monoclinic MgAg5Sn (C2/c) by r²SCAN -> plasma frequency ωp 5.76 eV, square root of the mean-square Fermi velocity 9.29 ×10⁵ m/s, ρ·λ 14.6 ×10⁻¹⁶ Ω m², minimum unscreened plasma frequency 5.32 eV, maximum plasma energy ħω_p 6.00 eV, electrical resistivity times electron mean free path (ρ·λ) for transport along the best axis 13.5 ×10⁻¹⁶ Ω m²
Y2ScB6 (Pbam) by r²SCAN -> mean net atomic charge of Y from Bader analysis 1.66 e, mean net atomic charge of Sc from Bader analysis 1.51 e, mean net atomic charge of B from Bader analysis -0.81 e
orthorhombic Ti5Sb (Cmmm) by r²SCAN -> cell volume per atom 17.8 Å^3/atom
Ca2PuO4 (Pbam) by r²SCAN+U -> computed Eg (direct) 2.05 eV, computed electronic band gap Eg with SOC included 1.98 eV
orthorhombic C12H12Br2CdN4O6 (Fdd2) by r²SCAN with spin–orbit coupling -> valence-band spin splitting 0.00 meV, CB spin splitting 0.00 meV
monoclinic C24H28O11S2 (C2) by r²SCAN+rVV10 -> shear modulus μ 4.2 GPa, Young's modulus 11.2 GPa, Poisson's ratio ν 0.35, theoretical density 1.48 g cm⁻³, bulk modulus of elasticity 12.3 GPa, universal anisotropy index (5G_V/GR + KV/KR − 6) 1.1
orthorhombic Sr2AgTe3 (Cmcm) by r²SCAN+rVV10 -> imaginary part of the dielectric constant due to interband transitions at 3 eV 0.55, imaginary part of the dielectric constant due to interband transitions at 5 eV 7.9
tetragonal AgAlGeO4 (I-4) by r²SCAN -> dNN(Ge–O) 1.75 angstrom, dNN(Al–O) 1.76 angstrom, dNN(Ag–O) 2.40 angstrom
orthorhombic Hf7Zr3 (Immm) by r²SCAN -> imaginary part of the dielectric constant due to interband transitions at 3 eV 16, imaginary part of the dielectric constant due to interband transitions at 5 eV 7.7
orthorhombic Ti6NbZn5 (Cmmm) by r²SCAN (remark: metallic, and in good metals electrons carry most of the heat) -> Pugh's ratio B/G 3.96, longitudinal sound velocity 5.11 km/s, vt 2.22 km/s, average speed of sound 2.51 km/s, characteristic Debye temperature Θ 298 K, κ_min 0.85 W m-1 K-1
orthorhombic AmP2O7 (Pca21) by r²SCAN -> μ0M 0.37 T
triclinic C9H13CuN4S4 (P-1) by r²SCAN+rVV10 -> hole effective mass at 9 degrees from the direction perpendicular to the bc plane 3.7 m₀, effective mass of holes at 19° to the c-axis 6.9 m₀, effective mass of holes at 18° to the ac-plane normal 19 m₀
orthorhombic NaLiPaTe3 (Cmcm) by r²SCAN+rVV10 -> computed Eg (direct) 0.83 eV, computed electronic band gap Eg with SOC included 0.66 eV
tetragonal Ag8Sb (I4/mmm) by r²SCAN -> bulk elastic modulus 96 GPa
monoclinic Pd8Cu2Ga (C2/m) by r²SCAN -> plasma frequency ωp 3.93 eV, square root of the mean-square Fermi velocity 3.07 ×10⁵ m/s, ρ·λ 13.2 ×10⁻¹⁶ Ω m², minimum unscreened plasma frequency 3.42 eV, maximum plasma energy ħω_p 4.46 eV, electrical resistivity times electron mean free path (ρ·λ) for transport along the best axis 11.5 ×10⁻¹⁶ Ω m²
rhombohedral Sc2Co3Ir (R-3m) by r²SCAN -> Sc 3d PDOS at EF (states/eV/Sc atom) 0.35, Co 3d PDOS at EF (states/eV/Co atom) 0.84, Ir 5d PDOS at EF (states/eV/Ir atom) 0.58